Calculated properties

[DD-RSH-CAM] rhombohedral AlF3, O in an interstitial position (remark: the guest may have taken a host atom's site): shortest O–Al bond length, q = -2 = 1.66 Å